First-principles data

F2O3Pb2Ti (P4/nmm, no. 129); SevenNet-l3i5 (machine-learned potential); formation enthalpy: -2.34 eV/atom